GeHfS (P4/nmm, no. 129) was studied in DFT-r2SCAN, where its T_c using a Morel–Anderson pseudopotential μ* of 0.10 equals 0.00 K and its T_c using a Morel–Anderson pseudopotential μ* of 0.16 equals 0.00 K.

Within DFT-r2SCAN, C3HfTa2 (Immm, no. 71) is found to have a T_c using a Morel–Anderson pseudopotential μ* of 0.10 of 7.3 K and a T_c using a Morel–Anderson pseudopotential μ* of 0.16 of 3.6 K.